rocksalt CdO, Fe interstitial (Feᵢ)
functional: r2SCAN
lattice volume expansion due to a single iron interstitial: 28.6 Å³
Δμ_tot of the cell upon incorporation of a single Fe atom: 4.06 μ_B

Cd₄SeS₃ [Pmn2₁, #31], Fe interstitial (Feᵢ)
functional: r2SCAN+rVV10
lattice volume expansion due to a single iron interstitial: 16.0 Å³
Δμ_tot of the cell upon incorporation of a single Fe atom: 3.24 μ_B

ScZr3N4 [Pm-3m], interstitial Fe
functional: r2SCAN
lattice volume expansion due to a single iron interstitial: 14.5 Å³
Δμ_tot of the cell upon incorporation of a single Fe atom: 0.00 μ_B

Ca₂Pd₉As₃ [C2/c, #15], Fe interstitial (Feᵢ)
functional: r2SCAN
lattice volume expansion due to a single iron interstitial: 15.9 Å³
Δμ_tot of the cell upon incorporation of a single Fe atom: 3.26 μ_B